DFT results

densified amorphous SiO₂ network, one Xe atom by r²SCAN+rVV10 (remark: not checked against measurements; the glass is a bond-switching model) => binding energy at the deepest site in the host (free gas as zero, negative if bound, median across 5 cells) 0.69 eV, solution energy E_sol including ZPE at the lowest-energy site (vs. the free gas, negative = bound, median of 5 cells) 0.71 eV
porous organosilicate glass (SiCOH) with two methyl groups to three Si (modelled as Si27C18O45H54), one CH4 molecule by r²SCAN on r²SCAN+rVV10 geometries (remark: not checked against measurements; the glass is a bond-switching model) => binding energy at the deepest site in the host (free gas as zero, negative if bound, median across 5 cells) -0.08 eV